{"compound": "Mn2OCl2", "space_group": "Fdd2, No. 43", "method": "r2SCAN", "net magnetization [μB per atom]": 0.00}
{"compound": "SrHf2O4F2", "space_group": "P2_1/c, No. 14", "method": "HSE06", "calculated energy band gap [eV]": 5.86}
{"compound": "Eu3In2P4", "space_group": "Pnnm, No. 58", "method": "r²SCAN+rVV10", "calculated density [g/cc]": 6.03, "signed distance to the hull of all other phases (positive above) [meV per atom]": -9, "E_coh per atom [eV/atom]": 4.02, "N(EF) [per eV per atom]": 0.14, "observed": "density = 5.836 g/cm³ (orthorhombic, 90 K, calculated from X-ray cell)"}
{"compound": "LiPrPtSn", "space_group": "Cmc21", "method": "r2SCAN", "atomic volume [Å3/atom]": 21.9}